Computed values

| formula | space group | system | method | remark | surface formation energy [J/m²] | experiment |
|---|---|---|---|---|---|---|
| YAuGe | P63mc | (11-20) surface, 8.9 Å film | r²SCAN | doubtful: it includes the strain energy of another functional's geometry | 1.40 | - |
| PbSiC2(11-20) surface | No. 186 | 5.1 Å thin film | SevenNet-l3i5 (machine-learned potential) | - | 0.61 | - |
| Sn3SSe2 | P-3m1 | (10-10) surface, 10.8 Å film | LAK | doubtful: it includes the strain energy of another functional's geometry | 0.04 | - |
| ordered In0.25Ga0.25Al0.5N(100) surface | No. 82 | 6.9 Å thin film | GGA-PBE | - | 2.44 | - |
| PtCoOSe(11-20) surface | No. 160 | 9.2 Å thin film | GGA-PBEsol | - | 0.75 | - |
| ordered HgSe0.5Te0.5(11-20) surface | No. 156 | 4.6 Å thin film | WC | doubtful: it includes the strain energy of another functional's geometry | 0.10 | - |
| VMoN2(10-10) surface | No. 194 | 7.3 Å thin film | DFT-LDA | doubtful: it includes the strain energy of another functional's geometry | 3.10 | - |
| CdSnPSb(11-20) surface | No. 160 | 4.4 Å thin film | GGA-PBE | - | 0.36 | - |
| TaSiC2(11-20) surface | No. 156 | 6.4 Å thin film | PET-OMat-S (machine-learned potential) | - | 1.81 | - |
| chalcopyrite BeSnP2(110) surface | - | 9.5 Å thin film | GGA-PBE | doubtful: it includes the strain energy of another functional's geometry | 0.95 | - |
| Si2CGe(100) surface | No. 31 | 6.7 Å thin film | r²SCAN | doubtful: it includes the strain energy of another functional's geometry | 0.78 | - |
| CSi3 | R3m | (11-20) surface, 6.7 Å film | MACE-MPA-0 (machine-learned potential) | - | 0.99 | - |
| cubic Cs3AlF6(110) surface | - | 13.0 Å thin film | DFT-LDA | doubtful: it includes the strain energy of another functional's geometry | 0.32 | - |
| chalcopyrite AgGaS2 | I-42d | (110) surface, 6.1 Å film | GGA-PBE | - | 0.35 | - |
| Ta2TiC3(001) surface | No. 71 | 9.4 Å thin film | r²SCAN | doubtful: it includes the strain energy of another functional's geometry | 3.84 | - |
| alpha-B(0001) surface | No. 166 | 12.5 Å thin film | GGA-PBE | doubtful: it includes the strain energy of another functional's geometry | 3.50 | - |
| TiRh | P-6m2 | (11-20) surface, 10.0 Å film | GGA-PBEsol | - | 1.93 | - |
| TiW2(010) surface | No. 65 | 6.7 Å thin film | PET-OMAD-S (machine-learned potential) | - | 2.78 | - |
| Ti4C3N | R-3m | (11-20) surface, 6.0 Å film | r²SCAN | doubtful: it includes the strain energy of another functional's geometry | 3.64 | - |
| PtPdNi2Si2(11-20) surface | No. 156 | 3.9 Å thin film | DFT-LDA | - | 1.80 | - |
| corundum-type In2O3 | R-3c | (0001) surface, 7.3 Å film | r²SCAN | - | 1.29 | - |
| GaBi(001) surface | No. 129 | 9.4 Å thin film | GGA-PBEsol | - | 0.28 | - |
| RuPd2NiGe2(100) surface | No. 129 | 5.5 Å thin film | GGA-PBEsol | - | 1.60 | - |
| ordered Cd0.2Zn0.8Se(100) surface | No. 119 | 4.0 Å thin film | GGA-PBEsol | - | 0.32 | - |
| ScAgGe | P-62m | (10-10) surface, 15.7 Å film | PET-OMat-S (machine-learned potential) | - | 1.30 | - |
| Ag | Fm-3m | (001) surface, 16.2 Å film | EAM (force field) | - | 0.70 | Ag (Fm-3m): mean surface energy 1.13 J/m² (solid-vapor interface) |
| LaPd2Sb2(100) surface | No. 129 | 4.6 Å thin film | GGA-PBEsol | - | 0.79 | - |
| GaAlPSb | P3m1 | (11-20) surface, 6.1 Å film | GGA-PBEsol | - | 0.55 | - |
| BaSi2(11-20) surface | No. 191 | 6.2 Å thin film | GGA-PBEsol | - | 0.61 | - |
| CoPt(001) surface | No. 12 | 17.7 Å thin film | MEAM (force field) | - | 2.48 | - |
| MnCu(11-20) surface | No. 166 | 7.7 Å thin film | GGA-PBE | not the ground state | 1.55 | - |
| NbAlMo(11-20) surface | No. 156 | 9.0 Å thin film | r²SCAN+SOC | doubtful: it includes the strain energy of another functional's geometry | 2.31 | - |